monolayer WSe2 under 3% of biaxial tension / HSE06+D3(BJ)//r²SCAN+rVV10 (remark: a thin slab's edges, which may be those of its other face) / valence band maximum relative to the vacuum level -5.61 eV / conduction band minimum relative to the vacuum level -3.97 eV